First-principles data

PtPb$_{2}$ (space group Fm$\bar{3}$m, no. 225), same cell size and shape as PtIn$_{2}$ by HSE06 => calculated E$_{gap}$ 0.00 eV
ordered Mo$_{0.5}$W$_{0.5}$O$_{2}$ (space group P4/mmm, no. 123) by r2SCAN (remark: doubtful: the cell and its end members may not have kept one structure) => ΔE$_{mix}$ vs. Fm$\bar{3}$m MoO$_{2}$ and Fm$\bar{3}$m WO$_{2}$ -149.9 meV atom⁻¹
V2MoP3 (space group R32) by PET-OMAD-S (machine-learned potential) => aggregate shear-wave velocity V$_{S}$ 4.604 km s⁻¹, elastic-constant Debye temperature T$_{D}$ 640.5 K
Y$_{2}$ScRh$_{3}$Ni$_{3}$In$_{3}$ (space group Imm2, no. 44), +1% biaxial strain parallel to (010), zero out-of-plane strain by r2SCAN => ⟨d$_{NN}$⟩ 2.752 Å, min. Rh–1NN distance 2.693 Å, d$_{max}$ from Rh to its first coordination shell 3.458 Å
calcite-type MgCO$_{3}$, -4.5% [1$\bar{1}$00] uniaxial strain, lateral dimensions fixed by r2SCAN => energy relative to the unstrained structure 18.78 meV atom⁻¹, σ$_{uniaxial}$ (tensile > 0) -14.52 GPa
wurtzite InP (space group P6$_{3}$mc, no. 186) by AM05 => wavenumber of the lowest-lying optical phonon at the Brillouin zone centre (negative if imaginary) 54.25 1/cm
BeMn$_{2}$O$_{3}$ (space group Imm2, no. 44), same cell size and shape as BeZn$_{2}$O$_{3}$ by HSE06 => net magnetic moment μ 1.67 μ_B/atom
Na3TeF (space group Pm-3m), +3.6% uniaxial strain along [111] by r2SCAN (remark: without LO-TO splitting) => maximum zone-center phonon frequency (no LO-TO splitting) 229 1/cm
Mg$_{4}$Rh$_{3}$Cu (space group R$\bar{3}$m, no. 166) by PBEsol => bulk modulus B 115 GPa
ordered PbSe$_{0.8}$Te$_{0.2}$ (space group R$\bar{3}$m, no. 166), biaxial ε$_{∥}$ = +2%, (0001) plane by PBEsol (remark: without LO-TO splitting) => maximum zone-center phonon frequency (no LO-TO splitting) 139 1/cm
ZrIr$_{2}$Ga (space group I4/mmm, no. 139) by PBEsol => atomic volume 15.6 A^3/atom
K2Na2HgAs2 (space group R-3m) by PBEsol+SOC => elastic-constant Debye temperature T$_{D}$ 133.5 K
Sc$_{3}$IrIn$_{2}$Al$_{3}$ (space group P$\bar{6}$2m, no. 189) by r2SCAN => electron-phonon resistivity at 300 K 23.4 μΩ·cm
ordered Sn$_{0.5}$Ge$_{1.5}$C (space group P3m1, no. 156) by PBEsol => atomic volume 16.8 A^3/atom
AlNbO$_{4}$ (space group F$\bar{4}$3m, no. 216), at p = 8 GPa by r2SCAN => wavenumber of the lowest-lying optical phonon at the Brillouin zone centre (negative if imaginary) -155.2 1/cm, one-third of the trace of the high-frequency dielectric tensor 2.227, zero-frequency electronic refractive index (directional average) 1.492, birefringence Δn (n$_{e}$ − n$_{o}$) 0.000
BaMg$_{2}$Pb$_{3}$S$_{6}$ (space group C2/m, no. 12) by MACE-MPA-0+D3(BJ) (machine-learned potential) (remark: without LO-TO splitting) => maximum zone-center phonon frequency (no LO-TO splitting) 271 1/cm
MoSe$_{2}$ (space group R$\bar{3}$m, no. 166) by LDA => atomic volume 19.1 A^3/atom
Ba$_{3}$Sc$_{2}$ZrO$_{9}$ (space group P$\bar{3}$m1, no. 164), biaxial ε$_{∥}$ = +4.5%, (11$\bar{2}$0) plane by HSEsol+SOC => atomic volume 15.0 A^3/atom
ordered Mg$_{0.5}$Zn$_{0.5}$Te (space group Pmc2$_{1}$, no. 26), biaxial ε$_{∥}$ = -1.2%, (100) plane by PBEsol => wavenumber of the lowest-lying optical phonon at the Brillouin zone centre (negative if imaginary) 34.98 1/cm, one-third of the trace of the high-frequency dielectric tensor 7.043, zero-frequency electronic refractive index (directional average) 2.654
AlSc2In (space group Pmmm) by HSE12s => atomic volume 21.0 A^3/atom
NiAlPSe (space group R3m, no. 160) by r2SCAN => wavenumber of the lowest-lying optical phonon at the Brillouin zone centre (negative if imaginary) 79.41 1/cm
MoW3 (space group Immm) by LDA => atomic volume 15.3 A^3/atom
KBrCl$_{2}$ (space group R$\bar{3}$m, no. 166), +3% [1$\bar{1}$00]/[0001] shear strain by r2SCAN => static dielectric constant 6.1
ordered Mg$_{0.5}$Zn$_{0.5}$La (space group P4/mmm, no. 123) by MACE-MPA-0 (machine-learned potential) => atomic volume 28.8 A^3/atom
Ag$_{2}$InAlO$_{2}$Se$_{2}$ (space group P1, no. 1) by optPBE-vdW => atomic volume 20.3 A^3/atom
Zn$_{2}$HfO$_{4}$ (space group C2/m, no. 12), biaxial ε$_{∥}$ = +1%, (010) plane by PBEsol => energy relative to the unstrained structure 1.913 meV atom⁻¹, mean in-plane stress (negative in compression) 2.426 GPa
BaTeS$_{2}$ (space group P4mm, no. 99) by PBEsol => calculated E$_{gap}$ 0.00 eV
MgTlAlSeTe$_{3}$ (space group P1, no. 1) by PBEsol (remark: without LO-TO splitting) => maximum zone-center phonon frequency (no LO-TO splitting) 336 1/cm
Cu$_{3}$In (space group Pm$\bar{3}$m, no. 221), same cell size and shape as Ag$_{3}$In by PBEsol => wavenumber of the lowest-lying optical phonon at the Brillouin zone centre (negative if imaginary) -46.67 1/cm
Ag$_{2}$BiAsO$_{6}$ (space group C2, no. 5) by r2SCAN+SOC => atomic volume 13.7 A^3/atom
AgScS$_{2}$ (space group I$\bar{4}$2d, no. 122) by PBEsol => ΔH$_{f}$ -1.12 eV atom⁻¹
MgZnCdHgSe$_{4}$ (space group I$\bar{4}$, no. 82) by LAK (remark: doubtful: it includes the strain energy of another functional's geometry) => ΔE$_{mix}$ vs. I$\bar{4}$2m Mg$_{2}$CdHgSe$_{4}$ and I$\bar{4}$2m Zn$_{2}$CdHgSe$_{4}$ 0.945 meV atom⁻¹